Calculated properties

We ran r²SCAN ΔSCF on r²SCAN+rVV10 geometries on a surface Ru atom (bonded to H and 9 Ru; 1.2 Å below the adsorbate-free surface's top heavy atom; one of 2 alike) beside reacted SiH3Cl (split into ClHSi (on O and Ru) and 2 × H (on Ru)) on O-precovered Ru(0001) (0.25 ML, hcp sites, 2×2) (at a coverage of 0.99/nm²) (remark: its lab check passed, but had no case like this; other products may be lower) and found that its Ru 3d5/2 binding energy (referenced to the Fermi level, calibrated to one measured line) is 279.54 eV, its ruthenium 3d5/2 core-electron binding energy shift (ΔCEBE) from the same level in the substrate is -0.46 eV, its Ru 3d5/2 BE shift from the substrate line (initial-state part only) is -0.38 eV and its final-state contribution to the Ru 3d5/2 core-level shift relative to the substrate peak is -0.08 eV.